Calculated properties

When trigonal MoW2O9 [P-3m1, no. 164] is calculated with RPBE (remark: doubtful: the cell and its end members may not have kept one structure), the ΔE_mix vs. Pm-3m WO3 and Pm-3m MoO3 is 0.446 meV/atom.